Computed values

We ran DFT-HSE06 on diamond-cubic germanium in #227 and found that its computed band gap is 0.34 eV.

We ran HSE06@PBE on Ca4PSbO in #107 (+1.6% biaxial strain in the (001) plane, other dimensions held) and found that its computed band gap is 2.06 eV.

In experiments on unstrained TiO2 (anatase, I41/amd), the band gap is 3.2 eV (bulk). We ran B3LYP on anatase TiO2 in I41/amd (-1.6% biaxial strain in the (100) plane) and found that its computed band gap is 3.79 eV.

We ran PW91 on Hf2ZrTi2N5 in #44 (+3% biaxial strain in the (001) plane) and found that its computed band gap is 0.00 eV.

When Li2VSe2 in P-4m2 (spins ferromagnetic) is calculated with DFT-HSE06, the computed band gap is 0.00 eV.

We ran HSE06+D3(BJ) on Sb2SSeTe in #160 (remark: doubtful: the step to a band edge, which was taken from another method's bands, may not hold here) and found that its computed band gap is 0.31 eV.

We ran HSEsol on Ti5SiN8 in #82 (+2% uniaxial strain along [100]) and found that its computed band gap is 2.08 eV.

When ordered In0.75Ga0.25N in #8 (-2.4% biaxial strain in the (001) plane) is calculated with WC, the computed band gap is 0.00 eV.